First-principles data

ordered Sr0.5Ca0.5AuGa (space group C2/m) was studied in DFT-PBEsol, where its lattice constant a equals 7.876 Å, its lattice constant b equals 4.549 Å, its lattice constant c equals 7.532 Å, its density equals 8.137 g/cm³, its mean distance to the nearest neighbour equals 2.828 Å and its mean distance from Sr to its 14 nearest neighbours equals 3.441 Å.